DFT results

At the r²SCAN+rVV10 level, the AlN (0001) face bearing NH3 on one in four first-layer Al atoms and NH2 on all the others, once Br has displaced 9.0 NH2/nm² (A = 1.00 nm² per surface cell) (remark: a rebuilt layer, which a real surface needn't reach; from a provisional projection; the polar slab has an unscreened field) shows a bond-averaged Br-Al ICOHP for added Br atoms with Al coordination number 1 of -6.07 eV and an average covalent bond order ICOBI between Br and Al for newly added Br bonded to 1 Al of 0.81.